ωB97X-D3(BJ) predicts that gaseous Nb(OH)Cl4 has a dipole moment of 1.62 D.